Computed values

HfTiO4 (I-4m2), at 20 GPa | LDA | volume change -8.592 %
hexagonal Zn3Cs2N2Se (P6/mmm), at 3 GPa | PBE | volume change -11.31 %
rhombohedral Co3NiLi2O8 (R3m), at 6 GPa | PBE | volume change -3.939 %
TaNbSeSTe2 (P3m1), at 2 GPa | r2SCAN+D3(BJ) | volume change -4.272 %
rhombohedral SnC3Si (R3m), at 4 GPa | LDA | volume change -2.020 %
rhombohedral BiCuAsCl (R3m), at 1 GPa | PBE+D3(BJ) | volume change -2.689 %
tetragonal ZrO2 (P4_2/nmc), at 4 GPa | PBE | volume change -2.328 %
trigonal ZrPbNAs (P3m1), at 1 GPa | rev-vdW-DF2 | volume change -1.532 %